HISS run on SrCaRh2Sn2 (Imma) finished: mean atomic volume = 24.4 Å^3/atom